Crystal, System, Theory, Remark, Result
H-passivated AlN(000-1), "neutral Ga atom on Al's site, H on three top atoms in four, 1.00 nm² cell", ωB97M-V//r2SCAN+rVV10, r2SCAN+rVV10 missed its lab check, "segregation energy from the 6th to the 2nd atomic layer, negative if favorable -0.07 eV; ΔE(6→4), negative when favorable -0.01 eV"
H-passivated GaN(0001), "neutral As atom on N's site, H on three top atoms in four, 1.05 nm² cell", r2SCAN+rVV10, this method missed its lab check, "segregation energy from the 6th to the 2nd atomic layer, negative if favorable -1.70 eV"